DFT results

HfSiO4 in I41/amd, Ti on Hf's site next to a vacancy of Hf, charge -1, spin 1/2, about C1 symmetry, nucleus: Ti with 7 O at 1.81 to 2.15 Å, part of the defect, 4.0 Å from the atom with the most spin / HSE06 (remark: transition-metal guests' couplings missed their lab check; this charge is never the stable one) / ⁴⁷Ti principal hyperfine coupling constant (smallest in magnitude) 0.05 MHz / intermediate-magnitude principal value of the ⁴⁷Ti hyperfine tensor 0.06 MHz / principal value of A(⁴⁷Ti) with the largest magnitude -0.13 MHz / core-polarization contribution to the ⁴⁷Ti isotropic hyperfine coupling -0.02 MHz
sapphire (aluminium oxide), Ag$_\text{i}$ center, charge +1, atom: Al with 6 O at 1.82 to 2.08 Å and 1 Ag at 2.25 Å, 2.3 Å from the defect / r2SCAN ΔSCF (remark: such values missed their lab check, which had only other elements; metastable, as the same atoms form a lower defect) / binding-energy shift of the Al 2p photoemission peak from its position in the defect-free material 0.63 eV / initial-state Al 2p binding-energy shift with respect to the pristine crystal 0.86 eV / final-state relaxation contribution to the Al 2p BE shift from the perfect-lattice value -0.23 eV
hydroxylated monoclinic HfO2(001), with 7.6 bridging OH per nm², etch step *Hf + *OH + HF(g) + NH3(g) → *Hf-F + H2O(g) + NH3(g) (HF turning OH into H2O, with NH3 as the proton's relay), 1.06 nm² cell / rev-vdW-DF2//r2SCAN+rVV10 (remark: not checked against measurements; a barrierless path may exist; a higher saddle may lie on the way; the product is barely a minimum; the saddle covers only a later part of the step; the saddle covers only part of the step) / reverse reaction barrier with the products still adsorbed 0.01 eV
interstitial Si near the interface of Si4O5N2 on Si(001), 1.6 Å into the Si from interface 1, bonded to 1 N + 1 O + 1 Si at charge +2, bonded to 2 Si at charge -1 / TASK (remark: one site in one model; one charge is only metastable; the defect moves or rebonds away from this site; its depth differs with its charge; the same calculation in HSE06 missed its lab check) / E(+2/0) − E$_{V}$, with E$_{V}$ of Si -0.58 eV / E(0/-1) − E$_{V}$, with E$_{V}$ of Si 1.84 eV
cyclo[CH(SiI$_{2}$)CHCHCHCH]* → (Cp)* + SiI$_{2}$* on the Si/Ti-terminated C54-TiSi$_{2}$(131) surface (axes a < b < c) / harmonic transition-state theory on r2SCAN+rVV10//rev-vdW-DF2 (remark: the same calculation in rev-vdW-DF2 missed its lab check on barriers) / log₁₀ of the forward rate constant k$_{f}$ (s⁻¹) at 200 °C 5.2 / log₁₀ of the forward rate constant k$_{f}$ (s⁻¹) at 300 °C 6.6 / log₁₀ of the forward rate constant k$_{f}$ (s⁻¹) at 400 °C 7.7 / 300 °C reverse rate constant per site at unit coverages, log10(k/s⁻¹) 0.6
α-quartz silicon dioxide in P3$_{2}$21, no. 154, B$_\text{Si}$-Hf$_\text{Si}$ pair, in its lowest form at each charge / DD-r2SCAN (remark: not checked against measurements) / lowest principal value of the elastic dipole tensor for q = -1, E$_{F}$ = E$_{VBM}$ (positive = expansive) -3.3 eV / P$_{2}$ (principal elastic dipole components ordered P$_{1}$ ≤ P$_{2}$ ≤ P$_{3}$, positive = expansive), q = -1, E$_{F}$ = E$_{VBM}$ 0.6 eV / P$_{max}$(q = -1, E$_{F}$ = E$_{VBM}$), largest eigenvalue of the elastic dipole tensor (positive = expansion) 8.3 eV
Sn_W substitutional defect at the (112) symmetric [1$\bar{1}$0]-tilt grain boundary in C11b WSi$_{2}$, one solute atom per 0.82 nm² / PBEsol (remark: not checked against measurements) / free-surface minus interface segregation energy per solute atom (Rice-Wang, negative = embrittling), with the most stable site on either fracture surface -3.42 eV
reaction H2* + Cl* → HCl* + H* on Ni-terminated δ-Ni2Si(100) (axes b < a < c) precovered with 5.7 Cl per nm², 1.05 nm² cell / harmonic transition-state theory on optB88-vdW//rev-vdW-DF2 (remark: the same calculation in rev-vdW-DF2 missed its lab check on clean surfaces' barriers; an adsorbed state may be short-lived) / 300 °C reverse rate constant per site at unit coverages, log10(k/s⁻¹) 7.9
amorphous InGaZnO$_{4}$ quenched at 3 K/ps, O atom (of a hydroxyl; neighbours Ga at 1.85 Å (which has 4 O), Ga at 2.14 Å (5 O); H at 0.992 Å; 0.99 Å from the defect) at interstitial H (charge +1; as a hydroxyl; nearest metals Ga at 2.3 Å, Ga at 2.6 Å, In at 2.8 Å, In at 3.1 Å and In at 3.1 Å), 1 eV broadening, energy scale calibrated to ZnO's measured peak / LAK with a full core hole on r2SCAN geometries (remark: not checked against measurements; a learned potential made the glass) / oxygen K-edge photoabsorption cross section at peak 1 of 2 1.27 Mb / maximum cross-section σ$_{max}$ of O K-edge absorption peak 2 of 2 1.15 Mb
non-crystalline In-Ga oxide of metal composition In:Ga = 3:1, hydroxyl's H at interstitial H (charge -1; with two electrons trapped on metals) / LAK on r2SCAN geometries (remark: such values missed their lab check, which had only other elements; a learned potential made the glass; most sites may ionize in a larger cell; some sites aren't minima in HSE06; some sites include a lasting rearrangement of the glass; most sites are probably less stable than at charge +1) / ²H quadrupole coupling e²qQ/h (C_Q), average magnitude over 32 sites 0.229 MHz / unsigned quadrupolar coupling C_Q of the ²H nucleus, lowest value among 32 sites 0.091 MHz / magnitude of the ²H NQCC C_Q, highest of 32 sites 0.301 MHz / spread (1 s.d.) in the absolute value of the nuclear quadrupole coupling constant C_Q of ²H among 32 sites 0.055 MHz / average of abs(C_Q) for hydrogen-2 over the 13 sites where the O it is bound to is bonded to 2 In 0.245 MHz / site-averaged ²H NMR quadrupolar coupling magnitude C_Q (5 sites whose oxygen is bonded to 2 indium and 1 gallium neighbours) 0.247 MHz
missing oxygen atom in amorphous In-Ga-Zn oxide with In, Ga and Zn in the atomic ratio 2:3:1, 174-atom sample no. 2, Fermi level at the conduction band minimum, against ½O2 / DD-PBE0 (remark: a learned potential made the glass; not checked against measurements; corrected for the glass's own relaxation) / ΔE$_{f}$ of the most stable configuration among the sites, q = +2 2.62 eV
monoclinic zirconium oxide in P2$_{1}$/c, no. 14, Mg$_\text{Zr}$ center, charge -2, C1 symmetry, atom: the defect's Mg, with 7 O as neighbours / r²SCAN / Einstein frequency along the stiffest axis (all other atoms fixed) 314 cm-1 / ν̃_E (intermediate-stiffness axis, all other atoms fixed) 282 cm-1 / ν̃_E (softest axis, all other atoms fixed) 259 cm-1
iridium monosilicide (IrSi) in Pnma, no. 62, V$_\text{Ir}$ center / r2SCAN + transition-state theory with r2SCAN vibrations (remark: this method missed its lab check on diffusion in compounds; the perfect crystal would probably distort at 0 K; a lower path may exist; the crystal distorts easily, so it may depend on the cell; an unusually small prefactor, for which the harmonic approximation is untested) / lg D of the migrating defect in the [010] direction (b axis), D in cm² s⁻¹, 300 °C -28.9
Zr/GaN(10$\bar{1}$0) (single adatom, bare surface) / transition-state theory on HSE06//r2SCAN+rVV10 with r2SCAN+rVV10's prefactor (remark: the same calculation in r2SCAN+rVV10 missed its lab check on barriers; the adatom is metastable, as it's lower once it enters or rearranges the surface; assumes that the spin changes freely along the path) / hopping rate per path in the second easiest direction at 25 °C 3.9e-48 s⁻¹ / hopping rate per path in the second easiest direction at 100 °C 5.6e-36 s⁻¹ / hopping rate per path in the second easiest direction at 250 °C 4.1e-22 s⁻¹ / hopping rate per path in the second easiest direction at 400 °C 2e-14 s⁻¹
interfacial In dangling bond backed by two P and one O, with F added, in Al$_{2}$O$_{3}$ on In-terminated InP(001), 0.4 Å into the InP from interface 1, the upper cation-terminated (001) face of InP against Al2O3 / HSE06 (remark: one site in one model; the site was built around H, so may be tight; a lower structure may be missing; the passivant also bonds to other atoms; not checked against measurements) / energy gained by moving F from an interstitial site 9.1 Å into InP to the bound site, E$_{F}$ at the conduction-band edge of InP 1.46 eV
clean TiN(100) surface, ordered monolayer of the phosphonic acid C6H6F9O3P (R-PO(OH)2 → RPO3H* + ½ H2, R = 1H,1H,2H,2H-perfluorohexyl), 3.74 molecules per nm², 2 per cell / rev-vdW-DF2 (remark: this kind of calculation missed its lab check; such changes were mostly too negative) / coating-induced work function change 2.15 eV
VN in P-6m2, Os migration by the vacancy mechanism, on V's site, paired with a vacancy of V, rich limits set by the pure elements or spontaneous vacancies, ignoring other compounds / r²SCAN (remark: this method missed its lab check; diffusion in real samples may be far faster) / diffusion activation energy at the equilibrium vacancy concentration under V-rich conditions 6.95 eV / diffusion activation energy at the equilibrium vacancy concentration under N-rich conditions 4.24 eV
non-crystalline In-Ga oxide of metal composition In:Ga = 1:5, Ga atom (bonded to 5 O; 2.76 Å from the defect) at interstitial H (charge -1; as a hydroxyl; nearest metals Ga at 2.6 Å, Ga at 2.6 Å, Ga at 2.7 Å, Ga at 2.8 Å and Ga at 3.0 Å) / r²SCAN (remark: such values missed their lab check; a learned potential made the glass; metals trap two of the electrons, and in HSE06 such forms are almost never as stable as charge +1; includes a lasting rearrangement of the glass) / gallium-71 quadrupolar coupling C_Q -16.2 MHz / EFG asymmetry parameter η 0.87
polar orthorhombic (Pca21) Hf0.5Zr0.5O2 with Sc on 3.12% of the cation sites and F on 1.56% of the anion sites, stress-free, one quasi-random Zr16Hf15ScO63F cell / r2SCAN+rVV10 / cell volume normalized per cation site 33.50 Å³ / average polar anion displacement relative to the fluorite structure 0.287 Å
a-InGaZnO (In:Ga:Zn = 2:1:3), In atom (bonded to 5 O and 1 H; to 6 O without the defect; 1.98 Å from the defect) at an O vacancy holding one H (charge +1; as H on metal; the missing O was bonded to 3 In and 1 Zn; nearest metals In at 2.0 Å, In at 2.1 Å, Zn at 2.5 Å, In at 2.6 Å and Zn at 3.2 Å) / r²SCAN (remark: such values missed their lab check, which had only other elements; a learned potential made the glass) / quadrupole coupling constant C_Q of ¹¹⁵In 98 MHz / EFG asymmetry parameter η 0.63
rutile titania, Tc$_\text{Ti}$ center, net spin 3 μB at charge -2 and 4 μB at charge -3 / DD-r2SCAN (remark: depends on the cell's size) / offset ΔQ of the potential energy curve minima for charge states -2 and -3 1.85 amu^½ Å / largest atomic displacement between the -2 and -3 charge states 0.09 Å
interstitial O near the interface of amorphous Al2O3 on amorphous In3GaZn2O8, 2.2 Å into the amorphous Al2O3 from interface 1, bonded to 1 Al + 1 In + 1 O at charge +2, bonded to 2 Al + 1 In at charge -2 / HSE06 (remark: one site in one model; the defect moves or rebonds away from this site; its depth differs with its charge) / total spin magnetization in charge state -2 0.00 μ_B / shortest bond distance from the O atom, to a neighbouring Al, charge state -2 1.724 Å / net atomic charge on the O atom from IAO population analysis, charge state -2 -0.90 e
(2×1)-reconstructed Si(100) surface with each dimer capped by one NH$_{2}$ and one H and all NH$_{2}$ on the same side of the row, band of the rock of NH2 bonded to Hf and Si (mixed with the twist of NH2 bonded to Hf and Si; one mode per cell) at the reacting site after the step N-H* + Hf(NEtMe)4 → N-Hf(NEtMe)3* + HNEtMe, 1.2 nm² cell / rev-vdW-DF2 (remark: not checked against measurements; the product may have lower forms) / infrared intensity per cell for polarization perpendicular to the surface 1.3 km/mol
ordered Ga$_{0.125}$Al$_{0.875}$N in Cm, no. 8, Nb$_\text{Al}$ center, an ordered alloy, on the 4b site with 4 N neighbours at a mean 1.89 Å, in the growth that favours it most, with chemical potentials relative to the elements of -1.36 eV for Nb and -1.97 eV for Al / r2SCAN with HSE06 band edges (remark: the defect may not keep this charge in a larger cell; not checked against measurements) / ΔE$_{f}$(q = -2) with the Fermi energy at the VBM 14.28 eV
ordered Hf$_{0.5}$Zr$_{0.5}$O$_{2}$ in Pc, no. 7, Ta$_\text{Hf}$-O$_\text{i}$ pair, polar orthorhombic phase, Hf and Zr in alternate (001) planes, charge -2, spin 1/2, about C1 symmetry, nucleus: Ta with 8 O at 2.00 to 2.65 Å, part of the defect and with the most spin / PBEsol on HSE06 geometries (remark: transition-metal guests' couplings missed their lab check; the orbital term is left out, and may be large; the isotropic part lacks core polarization) / ¹⁸¹Ta anisotropic hyperfine parameter b (A∥ = a + 2b) 53.1 MHz
clean Re(0001), ordered monolayer of the amine C12H27N (R-NH2 → RNH2*, R = dodecyl) / rev-vdW-DF2 (remark: not checked against measurements; a small difference, which magnifies errors) / differential reaction energy per molecule from 3.81 to 4.36 molecules/nm² (negative = favorable) -1.2 eV / differential reaction energy per molecule from 4.36 to 5.08 molecules/nm² (negative = favorable) -1.1 eV
GaAlAs$_{2}$:Be (P-4m2, 12.5% of Ga sites, [Be] = 1.4×10²¹ cm⁻³), ordered alloy, periodic array of neutral dopants, at the undoped r2SCAN lattice / r²SCAN (remark: the same calculation in HSE06 missed its lab check) / relative change in the optical effective mass due to spin-orbit coupling for the undoped host at the same hole density in the rigid-band approximation 19 %
SiH$_{3}$(NiPr$_{2}$) on 2×1-reconstructed Si$_{0.5}$Ge$_{0.5}$(100) with both atoms of each dimer capped by one Cl, coverage 0.82 per nm², intact / r2SCAN+rVV10 (remark: one random arrangement of the alloy; at best metastable, as a reacted form is lower in r2SCAN+rVV10) / min. nonbonded d(Si···Cl), Si in adsorbate, Cl in surface 3.60 Å
zinc on the silicon site near the interface of a-SiO$_{2}$ on a-InGaZnO$_{4}$, 2.3 Å into the amorphous SiO2 from interface 1, at a site bonded to 4 O / TASK (remark: one site in one model; includes a wider rearrangement of the stack; involves a charge at which the stack's own anions bond to each other; not converged with the cell's size; the same calculation in HSE06 missed its lab check) / defect level (+2/+1) above E$_{V}$ of a-InGaZnO$_{4}$ 0.28 eV / defect level (+1/0) above E$_{V}$ of a-InGaZnO$_{4}$ 0.64 eV / defect level (0/-1) above E$_{V}$ of a-InGaZnO$_{4}$ 1.34 eV
beta-silicon nitride, Ti$_\text{Si}$-H$_\text{i}$ pair, net spin 1 μB at charge 0 and 0 μB at charge -1, in a metastable form at charge 0 / HSE06 (remark: a lower electronic state was found; such energies were too low in their lab check) / vertical photoionization energy for electron emission from charge state -1 5.56 eV / vertical emission energy for radiative hole capture at charge state -1 0.20 eV
an O vacancy with added S near the interface of amorphous HfO2 on amorphous InGaZnO4, 5.7 Å into the amorphous HfO2 from interface 1 / TASK (remark: one site in one model; a metastable level in HSE06; the passivant doesn't stay bonded at the defect; the defect moves or rebonds away from this site; includes a wider rearrangement of the stack; its depth differs with its charge; the same calculation in HSE06 missed its lab check) / defect level (+3/+2) above E$_{V}$ of a-InGaZnO$_{4}$ 0.66 eV
PH$_{3}$ on the clean TiO$_{2}$-terminated tetragonal SrTiO$_{3}$(001) surface, coverage 0.83 per nm², intact / rev-vdW-DF2//r2SCAN+rVV10 (remark: not checked against measurements; the real surface's reconstruction is left out) / adsorption energy (negative if bound) -0.61 eV